DFT results

Task: estimate the r²SCAN+rVV10 result for Pt on Se's site in free-standing monolayer 2H-WSe2 (remark: not checked against measurements).
Answer: formation energy when neutral (from fcc Pt and solid Se) 2.92 eV

Task: estimate the DFT-HSE06 result for (NO)_S in free-standing monolayer 2H-MoS$_2$ (remark: the same atoms are lower as another defect; not checked against measurements).
Answer: formation energy when neutral (from N2 gas, O2 gas and α-S) 1.79 eV